r2SCAN run on monoclinic Mg4S2SeSnTe2 in Pm, #6 (remark: doubtful) finished: conduction-band effective mass = 0.32 m₀
HSE06 run on monoclinic AgBi3Na2S8Zr in C2/m, #12 finished: conduction-band effective mass = 0.25 m₀
SCAN run on orthorhombic AgS4YZr in Imma, #74 finished: conduction-band effective mass = 0.35 m₀
HISS run on tetragonal Br2K2ORb2 in I4/mmm, #139 finished: conduction-band effective mass = 0.42 m₀
AK13 run on monoclinic AlGa3O4 in C2, #5 finished: conduction-band effective mass = 0.39 m₀
PBEsol run on NaAsS2 in C2/c finished: conduction-band effective mass = 0.34 m₀
AM05 run on monoclinic Mg2O8V2Zn in C2/m, #12 (remark: doubtful) finished: conduction-band effective mass = 4.24 m₀
rVV10 run on rhombohedral CI2Y2 in R-3m, #166, two-dimensional crystal, 1 layer finished: conduction-band effective mass = 0.33 m₀
HSE12 run on Li4BaBi2 in R-3m finished: conduction-band effective mass = 0.35 m₀
PBEsol run on YIn2GaAl3N7 in Cm finished: conduction-band effective mass = 0.21 m₀
LDA run on CsKNa2Mg4Bi4 in I4mm (remark: doubtful: the gap is so narrow that the bands may be inverted) finished: conduction-band effective mass = 0.04 m₀
r2SCAN run on KSnH in Ama2 finished: conduction-band effective mass = 0.47 m₀